First-principles data

* La2TiFeO6 (space group P4/mmm): GGA-PBEsol density of states within about 0.2 eV of the Fermi level 0.314 states/eV per atom, spin polarisation near the Fermi level -38.40 %, largest spin moment on one atom 2.715 μB
* dhcp aluminum: r²SCAN density of states within about 0.2 eV of the Fermi level 0.364 states/eV per atom, mean Fermi velocity 13.57 10⁵ m/s